Computed values

With rigid-ion Morse (force field), we obtain for ordered Mg₀.₂₅Zn₀.₇₅O (space group Pmm2, no. 25) (at 10 GPa) a volume of 11.1 Å³/atom.

Calculations on Ga₃AlAs₃P (space group Pm, no. 6) with B3PW91 yield a computed smallest direct gap of 2.083 eV.

With HSE06, we obtain for thallium lead iodide (TlPbI₃) (space group Pm3̄m, no. 221) (at 2 GPa) a computed band gap of 0.85 eV. As measured, TlPbI3 (Cmcm) at ambient pressure has a band gap of 2.3 eV.

Calculations on ScGa2AlO6 (space group R3) with WC yield a computed smallest direct gap of 4.172 eV.